Calculated properties

step RuO(L)* → Ru(L)* + O* on Ru(10-11) (L = N,N'-dimethylacetamidinate), Me-amd: N,N'-dimethylacetamidinate by harmonic transition-state theory on RPBE//rev-vdW-DF2 -> log10 of the forward rate constant in s⁻¹ (200 °C) 9.7, log10 of the forward rate constant in s⁻¹ (300 °C) 10.3, log10 of the forward rate constant in s⁻¹ (400 °C) 10.7, log10 of the backward rate constant in s⁻¹ (300 °C, per site at unit coverages) 9.4
YCoIn5 (P4/mmm), r2SCAN structure by r2SCAN with spin–orbit coupling + Boltzmann transport with a constant mean free path (remark: the same calculation in r2SCAN missed its lab check) -> ordinary weak-field Hall coefficient at 295 K (negative if electron-like) (field along a) 3.44 ×10⁻¹⁰ m³/C, ordinary weak-field Hall coefficient at 295 K (negative if electron-like) (field along c) -3.34 ×10⁻¹⁰ m³/C, ordinary weak-field Hall coefficient at 295 K (negative if electron-like) (averaged over directions) 1.18 ×10⁻¹⁰ m³/C
the reaction CH2CC* → CHCC* + H* on Al/Co-terminated CoAl(110) by r2SCAN+rVV10//rev-vdW-DF2 (remark: the same calculation in rev-vdW-DF2 missed its lab check; the slab's lower magnetic state isn't used) -> activation barrier from the adsorbed reactant 0.77 eV
non-crystalline In2O3, O atom (bonded to 5 In at 2.25 to 2.44 Å), defect-free, quenched sample 3 by HSE06 on r2SCAN geometries (remark: such values missed their lab check; a learned potential made the glass) -> quadrupole coupling C_Q of ¹⁷O 2.83 MHz